Simulation summary

bare Cu(111), surface Cu atom (bonded to 2 H and 9 Cu; 0.1 Å above the adsorbate-free surface's top heavy atom) beside reacted GeH2 (split into Ge (on Cu) and 2 × H (on Cu)), coverage 1.14 per nm²; r2SCAN ΔSCF on r2SCAN+rVV10 geometries (remark: its lab check passed, but had no case like this; other products may be lower); BE(Cu 2p3/2) relative to the Fermi edge with single-line experimental calibration 932.84 eV; EB(Cu 2p3/2) − EB(substrate Cu 2p3/2) 0.04 eV; initial-state component of the Cu 2p3/2 binding energy shift with respect to the substrate line 0.05 eV; final-state component of the Cu 2p3/2 CLS (referenced to the substrate line) -0.01 eV